| formula | system | theory | remark | electron affinity (from the bulk band edge, mean of both faces) [eV] |
|---|---|---|---|---|
| substrate-free ZrO2 film 6 cation layers thick, cut parallel to the (010) plane of the monoclinic P21/c crystal | 1 O removed per 27 Å² of each surface, with 2 F added in place of each | one-shot HSE06 on r2SCAN+rVV10 orbitals and geometries | not checked against measurements; the k-mesh can miss a band edge | 3.67 |
| polar o-phase (Pca21) HfO2 (100) film with 6 layers of metal ions and vacuum on both sides | bulk P along [001], 2 surface oxygen per face per 25 Å² cell replaced, each by 2 fluorine atoms | HSE06 on r2SCAN+rVV10 geometries | not checked against measurements; the k-mesh can miss a band edge | 4.19 |
| unsupported 8-cation-layer Hf0.5Zr0.5O2 (112) slab cleaved from the tetragonal P42/nmc phase | planes indexed in a 3.6 × 3.6 × 5.2 Å lattice, alternating hafnium and zirconium planes, oxygen adatoms bound as peroxide at 1 per 37 Å² on each face | HSE06 on r2SCAN+rVV10 geometries | not checked against measurements; the k-mesh can miss a band edge | 2.36 |